First-principles data

CaTa4O11 (P6322)
functional: r²SCAN
G-modulus: 57.0 GPa
Young modulus: 155 GPa
transverse contraction ratio: 0.36
crystal density: 7.58 g cm⁻³
bulk modulus (K): 188 GPa
universal anisotropy factor A_U: 3.3
experimental value: density = 7.6 g/cm³ (X-ray density)

hexagonal VFeB4 (P6/mmm)
functional: r²SCAN
shortest B–B distance: 1.72 angstrom
shortest Fe–B distance: 2.27 angstrom
shortest V–B distance: 2.29 angstrom

tetragonal SrYZn2 (P4/mmm)
functional: r²SCAN
mean Sr Bader volume: 19.7 Å^3
mean Y Bader volume: 19.5 Å^3
mean Zn Bader volume: 31.0 Å^3

orthorhombic SrIn2Bi2 (Cmcm)
functional: r²SCAN+rVV10
interband contribution to ε_2 at 0.5 eV: 75
interband contribution to ε_2 at 0.75 eV: 52
interband contribution to ε_2 at 1 eV: 41
interband contribution to ε_2 at 1.25 eV: 23
interband contribution to ε_2 at 1.5 eV: 20
interband contribution to ε_2 at 2 eV: 25

Mg3Ag2Ga9 (Immm)
functional: r²SCAN
formation energy per atom: -0.06 eV per atom

MgNiGa4O8 (R3m)
functional: r²SCAN+U
EFG V_zz (Mg): -0.032 ×10²¹ V/m²
quadrupole asymmetry parameter for magnesium: 0.00
unsigned quadrupole coupling constant (QCC) of Mg: 0.152 MHz
maximum magnesium nuclear quadrupole resonance (NQR) frequency: 0.046 MHz
EFG V_zz (Ni): -0.091 ×10²¹ V/m²
quadrupole asymmetry parameter for nickel: 0.00

hexagonal La4MnSi3O13 (P63)
functional: r²SCAN+U
hull distance: 0.0 meV/atom
crystal density: 5.34 g cm⁻³

orthorhombic Sc4ZrN5 (Immm)
functional: r²SCAN
elastic stiffness constant C11: 457 GPa
elastic stiffness constant C12: 110 GPa
elastic stiffness constant C13: 102 GPa
elastic stiffness constant C22: 460 GPa
elastic stiffness constant C23: 112 GPa
elastic stiffness constant C33: 451 GPa

hexagonal HoAl3C3 (P63/mmc)
functional: r²SCAN shifted to the HSE06 gap
remark: 4f levels left out
calculated energy difference ΔE (absorption onset minus band gap): 1.18 eV
direct optical absorption onset E_onset at 10 μm⁻¹: 2.07 eV
absorption coefficient at 589 nm from direct transitions: 13 per μm
ideal solar cell efficiency for a 0.5 μm thick absorber with direct absorption only: 5.3 %

triclinic C14H14N2O5 (P-1)
functional: r²SCAN+rVV10
electron effective mass m_e* (10° off the b-axis): 2.7 m0
CB effective mass m_e* at 11° from the a* direction: 11 m0

rhombohedral ScZr4S8 (R-3m)
functional: r²SCAN
L*: 55
CIELAB a*: -4
b*: -19
CIELAB chroma C*: 19

monoclinic Sc4SbPSe2 (P2/m)
functional: r²SCAN
occupation n_3d per Sc atom: 1.9
Sc 3d-band center vs. E_F (occupied states): -3.07 eV
occupation n_5s per Sb atom: 1.5
Sb 5s-band center vs. E_F (occupied states): -10.05 eV
occupation n_5p per Sb atom: 4.0
Sb 5p-band center vs. E_F (occupied states): -3.06 eV

monoclinic Ca4Y3S8 (C2/m)
functional: r²SCAN
elastic stiffness constant C46: -0.1 GPa

cubic Ni3ZnGa3 (Ia-3d)
functional: r²SCAN
G-modulus: 75.6 GPa
Young modulus: 195 GPa
transverse contraction ratio: 0.29
crystal density: 8.25 g cm⁻³
bulk modulus (K): 152 GPa
universal anisotropy factor A_U: 0.23
experimental value: density = 8.01 g/cm³ (Ga4Ni3 type, X-ray diffraction)

tetragonal VCo5Ga4 (P4/mmm)
functional: r²SCAN
G-modulus: 88.5 GPa
Young modulus: 229 GPa
transverse contraction ratio: 0.29
crystal density: 8.81 g cm⁻³
bulk modulus (K): 185 GPa
universal anisotropy factor A_U: 0.84

Rh4Zn3Ga (I4/mmm)
functional: r²SCAN
elastic stiffness constant C11: 337 GPa
elastic stiffness constant C12: 112 GPa
elastic stiffness constant C13: 156 GPa
elastic stiffness constant C33: 290 GPa
elastic stiffness constant C44: 112 GPa
elastic stiffness constant C66: 67.6 GPa